DFT results

* O vacancy near the interface of amorphous SiO₂ on single-layer MoS₂, 2.5 Å into the amorphous SiO2 from interface 1, total charge 0, reaction: Si-Si + H2 → Si-H + H-Si: HISS (remark: one path at one site in one model; an end point may not be fully relaxed; not checked against measurements) ETS − EIS 2.11 eV, backward barrier 3.77 eV, reaction energy, ΔE -1.66 eV
* atomic Cl adlayer on Si-terminated tetragonal WSi₂(112), 1.24 nm² of surface per periodic cell: rev-vdW-DF2 (remark: the surface itself rearranges; lies above a mixture of thinner and denser layers in rev-vdW-DF2; may be far too high, as forms that rebuild the surface were set aside) Φ at 11.3 adsorbates per nm² 5.64 eV, layer-averaged Bader charge of the adsorbates at a surface density of 11.3 nm⁻² -0.68 e
* Si(110) surface with Cl termination, reaction SiH2(g) + Cl* → SiH2Cl* (insertion in a surface bond) at a surface Si atom, cell cross-section 1.25 nm² parallel to the surface: transition-state theory on RPBE//r²SCAN+rVV10 (remark: not checked against measurements; a structure isn't fully relaxed; includes the strain of a crowded layer) log10 of the gas-surface reaction rate in s⁻¹ per free site at a reactant gas pressure of 1 Torr and 400 °C -3.8, log10 of the gas-surface reaction rate in s⁻¹ per free site at a reactant gas pressure of 1 Torr and 600 °C -2.4, log10 of the gas-surface reaction rate in s⁻¹ per free site at a reactant gas pressure of 1 Torr and 800 °C -1.6, log10 of the gas-surface reaction rate in s⁻¹ per free site at a reactant gas pressure of 1 Torr and 1000 °C -0.9
* monoclinic HfO₂, Cu(Hf) defect, charge +1, spin 1, about C1 symmetry, nucleus: Hf with 7 O at 2.06 to 2.17 Å, 4.44 Å from the atom with the most spin: r²SCAN on HSE06 geometries (remark: hardly checked against measurements for such a metal; a lower, rearranged state exists; the ground state is unsure; the isotropic part lacks core polarization) isotropic hyperfine coupling constant of ¹⁷⁷Hf -11.7 MHz, ¹⁷⁷Hf anisotropic hyperfine parameter b (A∥ = a + 2b) 0.32 MHz
* WC-type TaN, Cᵢ defect, in the most stable geometry along its diffusion pathway: RPBE (remark: a rival form or path lies close; a doubtful electronic state; not checked against measurements) V_rel 13.2 Å3
* amorphous In-Ga-O with In:Ga = 2:1, O atom (neighbours Ga at 1.91 Å (which has 5 O), In at 2.23 Å (6 O), In at 2.47 Å (6 O), In at 2.50 Å (6 O), In at 2.52 Å (5 O); 2.79 Å from the defect) at interstitial H (charge -1; as H on metal; nearest metals In at 1.8 Å, In at 2.2 Å, Ga at 2.3 Å, In at 2.6 Å and Ga at 3.5 Å): r2SCAN (remark: such values missed their lab check; a learned potential made the glass; usually not the lowest form at this charge) ¹⁷O quadrupole coupling C_Q (eQV_zz/h) -3.24 MHz, asymmetry ηQ of the quadrupole coupling tensor 0.87
* C-for-O substitution in a monoclinic HfO₂(010) stack with TiN(001) electrodes on both sides and 3.7 extra O per nm², d = 2.2 Å from the electrode's outermost plane, interface 1, 2 Hf + 1 Ti coordination, 9.4×10¹³ cm^-2: LAK (remark: one site in one model; only its sign was checked against measurements) ΔΦB,n (> 0 when the effective work function increases) 0.25 eV
* the aqueous cleavage of the Ga-O bond of Ga(OH)2(H2O)-OZn(OH)(H2O)2 (a cluster model of an oxide of In, Ga, Zn or Sn, such as IGZO or ITO) by HF with H3O⁺, 3 further explicit waters, etchant at 1 mol/L, its parts already together, a path on which the metal first binds the new group: LC-ωPBE-D3(BJ)/SMD//B3LYP-D4 (remark: this method missed its lab check; includes the metal's uptake of water; the metal may hold too few waters; forms with a further bridge, which can be much lower, were left out) G_rel of the reactant complex (RC) at 25 °C, with the infinitely separated reactants set to zero -63.8 kJ/mol, Gibbs free energy change at 25 °C from the separated reactants to transition state 1 (Ga-F bond-forming step) -32.5 kJ/mol, ΔG(INT) relative to isolated reactants (bond unbroken, new metal-bound group other than H₂O, T = 25 °C) -86.3 kJ/mol, Gibbs free energy ΔG at 25 °C of the second transition state, in which the Ga–O bond breaks and H is transferred, referenced to infinitely separated reactants -24.6 kJ/mol, product-complex free energy at 25 °C, referenced to the free reactants -74.0 kJ/mol